DFT results

HSE06 gives AlGa3N4 in Pm a calculated electronic band gap of 3.76 eV. In the lab, Al0.25Ga0.75N (alloy, amorphous) shows an optical gap of 4.1 eV (film, from transmission cutoff near 300 nm, UV-visible transmission). r2SCAN+rVV10 predicts that Sn(110) deposited on BaNb7O9(001) has a work of separation (WoS) of 0.975 J m-2, a shortest film–substrate distance of 2.89 Å and a Φ(Sn) − Φ(BaNb7O9) of 1.56 eV. HSE06 with spin–orbit coupling gives the junction between ZnxCd1−xTe (x = 0.3125) and Hg0.125Zn0.3125Cd0.375Mg0.1875Te on Zn0.375Cd0.625Te(001) an electron barrier from Zn0.3125Cd0.6875Te into Hg0.125Zn0.3125Cd0.375Mg0.1875Te of 0.00683 eV, a hole barrier from Zn0.3125Cd0.6875Te into Hg0.125Zn0.3125Cd0.375Mg0.1875Te of 0.0576 eV, a calculated band gap of Zn0.3125Cd0.6875Te of 1.40 eV and a calculated band gap of Hg0.125Zn0.3125Cd0.375Mg0.1875Te of 1.47 eV. r2SCAN+rVV10 predicts that Fm-3m Pt(111) on Pnnm Zr2Se(010) has a work of separation (WoS) of 4.45 J m-2, a shortest film–substrate distance of 2.51 Å and a Φ(Pt) − Φ(Zr2Se) of 2.13 eV. r2SCAN predicts that Mn3Au on amorphous SiO2 (remark: a learned potential made the glass) has an effective work function of 4.45 eV, a vacuum work function of the electrode cleaved from the insulator of 4.62 eV and an unrelaxed work of separation of 0.349 J m-2. r2SCAN+rVV10 gives CuTe(001) deposited on MgSe(100) a shortest film–substrate distance of 3.71 Å and an interfacial dipole energy of -0.127 eV. r2SCAN with hybrid band edges gives amorphous P0.6Al0.4O2.1 on GaN (remark: a learned potential made the glass; this method failed a lab check: barrier for electrons) a conduction band offset (P0.6Al0.4O2.1 relative to GaN) of 3.72 eV. r2SCAN+rVV10 with HSE06 band edges gives the LiCoO2(0001)/hexagonal BN(0001) interface a hole barrier from LiCoO2 into BN of 2.21 eV and an electron barrier from BN into LiCoO2 of 0.941 eV. r2SCAN+rVV10 with HSE06 band edges gives the CrCl3(0001)/ZrSe2(0001) interface a hole barrier from CrCl3 into ZrSe2 of -2.38 eV and an electron barrier from ZrSe2 into CrCl3 of 0.687 eV. HSE06 with spin–orbit coupling predicts that the junction between In0.3125Al0.3125Ga0.375P and InxGa1−xP (x = 0.375) on GaAs(001) has an electron barrier from In0.3125Al0.3125Ga0.375P into In0.375Ga0.625P of 0.0515 eV, a hole barrier from In0.3125Al0.3125Ga0.375P into In0.375Ga0.625P of -0.145 eV, a calculated band gap of In0.3125Al0.3125Ga0.375P of 2.04 eV and a calculated band gap of In0.375Ga0.625P of 1.95 eV. r2SCAN+rVV10 gives CaHCl(001) deposited on Si(100), fit 2 a work of separation (WoS) of 0.339 J m-2, a shortest film–substrate distance of 2.42 Å and an interfacial dipole energy of -0.471 eV. r2SCAN+rVV10 predicts that PtCoO2(11-20) deposited on SrAgP(10-10), fit 2 (remark: this method failed a lab check: work of separation) has a work of separation (WoS) of 1.37 J m-2. r2SCAN+rVV10 gives tetragonal MoO2(101) deposited on WC(10-10), fit 3 a work of separation (WoS) of 2.98 J m-2 and a shortest film–substrate distance of 1.43 Å. r2SCAN+rVV10 with HSE06 band edges gives a bilayer with LaOI on top of SnS (remark: this method failed a lab check: barrier for holes) a hole barrier from SnS into LaOI of 1.96 eV. r2SCAN+rVV10 predicts that GaAs(110) deposited on NaInSe2(10-14) has a work of separation (WoS) of 0.527 J m-2, a shortest film–substrate distance of 2.61 Å and an interfacial dipole energy of 1.16 eV. r2SCAN+rVV10 gives TaB2(0001) deposited on NbB2(0001), fit 3 a work of separation (WoS) of 6.52 J m-2, a shortest film–substrate distance of 2.42 Å and a Φ(TaB2) − Φ(NbB2) of -1.52 eV. r2SCAN+rVV10 gives AgInSe2(101) deposited on CuInSe2(103) a work of separation (WoS) of 0.629 J m-2, a shortest film–substrate distance of 2.62 Å and an interfacial dipole energy of -0.109 eV. r2SCAN+rVV10 with HSE06 band edges gives a ScAl3(110)/Ca2SiO4(100) stack (remark: this method failed a lab check: a barrier's change between two metals on one substrate) an n-SBH of 1.59 eV and a p-SBH of 4.34 eV. r2SCAN+rVV10 gives TiN(100) deposited on MgV2O6(201) (remark: this method failed a lab check: work of separation) a work of separation (WoS) of 1.19 J m-2. r2SCAN+rVV10 with HSE06 band edges gives a Ta3B2(110)/GaPO4(0001) stack (remark: this method failed a lab check: a barrier's change between two metals on one substrate) an n-SBH of 1.77 eV and a p-SBH of 4.95 eV. r2SCAN+rVV10 predicts that BaS(100) deposited on RbPrSe2(10-14) has a work of separation (WoS) of 0.880 J m-2, a shortest film–substrate distance of 2.97 Å and an interfacial dipole energy of -0.621 eV. r2SCAN+rVV10 with HSE06 band edges predicts that Pm-3m BaMoO3(110) on Pnma LaScO3(100) (remark: this method failed a lab check: a barrier's change between two metals on one substrate) has an n-SBH of 2.16 eV and a p-SBH of 3.68 eV. r2SCAN+rVV10 gives Cmc21 Ge2ON2(110) on F-43m AlP(110) a work of separation (WoS) of 1.50 J m-2, a shortest film–substrate distance of 1.74 Å and an interfacial dipole energy of -0.0638 eV. r2SCAN+rVV10 gives CaZrO3(010) deposited on CaF2(110) a work of separation (WoS) of 1.31 J m-2, a shortest film–substrate distance of 2.18 Å and an interfacial dipole energy of 1.25 eV.